We ran DFT (PBEsol) on the (100) surface of WMo in P4/nmm (11.1 Å film) and found that its calculated E_gap is 0.00 eV.

We ran HISS on a (001)-oriented surface of Mo4Sc3 in I4/mmm, No. 139 (12.6 Å film) and found that its calculated E_gap is 0.00 eV.

When a (110)-oriented surface of TcSrO3 in C2/m, No. 12 (10.4 Å film) is calculated with DFT (PBEsol), the calculated E_gap is 0.52 eV.

When Sr2Ir in Fm-3m is calculated with DFT (r2SCAN), the calculated E_gap is 0.00 eV.

When a (110)-oriented surface of AgPtLa2Mg4 in Amm2, No. 38 (7.8 Å film) is calculated with hybrid DFT (HSE06), the calculated E_gap is 0.00 eV.

We ran hybrid DFT (HSE06) on a (10-10)-oriented surface of Ni5Mn in P-62m, No. 189 (11.1 Å film) and found that its calculated E_gap is 0.00 eV.

We ran HSE12 on a (101)-oriented film of InAu2 (about 9 Å thick) and found that its calculated E_gap is 0.00 eV.

We ran hybrid DFT (HSE06) on a (010)-oriented surface of PdY2Ge in Amm2, No. 38 (11.6 Å film) and found that its calculated E_gap is 0.00 eV.

When Zn2Hg4Se3S3 in Cm, No. 8 is calculated with hybrid DFT (HSE06), the calculated E_gap is 0.42 eV.

When a (110)-oriented surface of Ta2Ti in I4/mmm, No. 139 (13.9 Å film) is calculated with hybrid DFT (HSE06), the calculated E_gap is 0.00 eV.

When PbGeSi7C in Pm, No. 6 is calculated with hybrid DFT (HSE06), the calculated E_gap is 0.00 eV.

When IrPTe in Pbca is calculated with r2SCAN+SOC, the calculated E_gap is 1.15 eV.

When a (110)-oriented surface of Heusler SnNiRh2 (8.6 Å film) is calculated with HSE12, the calculated E_gap is 0.00 eV.

We ran HISS on W8TaZr3 in P3m1, No. 156 and found that its calculated E_gap is 0.00 eV.

When the (100) surface of TiRh2 in Pnma (10.5 Å film) is calculated with hybrid DFT (HSE06), the calculated E_gap is 0.00 eV.

We ran DFT-LDA on the (110) surface of CaBiS2Br in C2/m (7.7 Å film) and found that its calculated E_gap is 2.02 eV.

When the (010) surface of Pb2SnS3 in Pmmn (12.4 Å film) is calculated with DFT (r2SCAN), the calculated E_gap is 1.43 eV.

When a (100)-oriented surface of MnCs2F2Cl4 in I4/mmm, No. 139 (13.8 Å film) is calculated with HISS, the calculated E_gap is 2.35 eV.

When a (110)-oriented surface of Zn2ZrMg in Fm-3m, No. 225 (6.9 Å film) is calculated with DFT (r2SCAN), the calculated E_gap is 0.00 eV.

When HfSi2C3 in Imm2, No. 44 is calculated with hybrid DFT (HSE06), the calculated E_gap is 1.22 eV.

When Pb4SnSSe4 in C2/m is calculated with hybrid DFT (HSE06), the calculated E_gap is 0.50 eV.

When Al6CoRu5 in Cmmm, No. 65 is calculated with hybrid DFT (HSE06), the calculated E_gap is 0.00 eV.

When a (100)-oriented surface of Sc5PSe4 in I4/m, No. 87 (8.5 Å film) is calculated with hybrid DFT (HSE06), the calculated E_gap is 0.00 eV.

We ran rVV10 on a free-standing 2D crystal of copper aluminum ditelluride in Pm, No. 6 (1 layer) and found that its calculated E_gap is 1.09 eV. As measured, bulk CuAlTe2 (I-42d) has a band gap of 2.06 eV (approximate).